Calculated properties

compound  symmetry  system  method  remark  binding energy E_b of one inserted Ta atom [eV]
D03 Ta3W  Fm-3m  interstitial Ta (Ta_i)  r²SCAN  with the framework broken  -6.93